Task: estimate the PBEsol result for Mo substituting for Ti at the (011) twin boundary in C54 TiSi2 (0.88 solute atoms per nm², with a the shortest axis and c the longest) (remark: not checked against measurements; the solute's site lies off the boundary plane).
Answer: ΔE_seg, most stable site, referenced to the like site in bulk TiSi2 (negative for binding) 0.07 eV